Computed values

orthorhombic FeNi3 [Pmmm, orthorhombic] was studied in EAM (force field), where its elastic Debye temperature equals 551.8 K. When FeNi3 (phase not stated) is measured, the Debye temperature is 400 K (calorimetric, approximate value, specific heat).